First-principles data

* KCeF5 [Immm]: DFT-r2SCAN energy separation between the two lowest conduction bands 0.16 eV, m_h 4.3 mₑ, m_h* (DOS) 15 mₑ, valence band effective density of states N_v at 300 K 1.4e+21 per cm³, energy separation between the two highest valence bands 0.00 eV
* Na4Ni7(PO4)6 [Cm]: DFT-HSE06 calculated electronic band gap 4.77 eV
* orthorhombic Ti6Co2Rh [Immm, no. 71]: DFT-r2SCAN D(E_F) 0.88 per eV per atom
* BaSrSn4 [P2/m]: DFT-r2SCAN D(E_F) 0.059 per eV per atom
* rhombohedral Na6HgF12 [R-3, no. 148]: DFT-r2SCAN mean Bader atomic volume of sodium 8.2 Å^3, mean Bader atomic volume of mercury 14.6 Å^3, mean Bader atomic volume of fluorine 16.5 Å^3
* ErPd2Ge [Pnma]: DFT-r2SCAN bulk modulus B 132 GPa
* monoclinic Sc6GeTe3S2 [C2/m, no. 12]: DFT-r2SCAN absorptive part of the interband relative permittivity at 3 eV 7.7, absorptive part of the interband relative permittivity at 5 eV 7.3
* Rb9Au3O2 [P-3m1]: DFT-r2SCAN nearest-neighbour bond length d(Rb–O) 2.60 angstrom, nearest-neighbour bond length d(Rb–Au) 3.86 angstrom
* rhombohedral CuZnF6 [R-3, no. 148]: DFT-r2SCAN width of the photon-energy range with hyperbolic dispersion 0.00 eV, mean imaginary part of the interband dielectric function from 800 to 2500 nm 3.1
* orthorhombic Nd2Co3Ge5 [Ibam, no. 72]: DFT-r2SCAN 4p orbital population per Ge atom (occupied states) 2.8, centroid of the occupied Ge 4p PDOS (E_F = 0) -3.33 eV
* Y3ZrIr8 [R3m]: DFT-r2SCAN plasma frequency ω_p 3.01 eV, √⟨v_F²⟩ 3.69 ×10⁵ m/s, figure of merit ρ_0λ 20.7 ×10⁻¹⁶ Ω m², minimum plasma frequency 2.95 eV, plasma frequency along the direction where it is highest 3.04 eV, ρλ product along the best axis 20.3 ×10⁻¹⁶ Ω m²
* PtGeTe [Pca21]: DFT-r2SCAN electron DOS mass m_de 0.78 mₑ, CB effective density of states at 300 K 1.7e+19 per cm³, energy separation between the two lowest conduction bands 0.17 eV, m_h 0.23 mₑ, m_h* (DOS) 0.70 mₑ, valence band effective density of states N_v at 300 K 1.5e+19 per cm³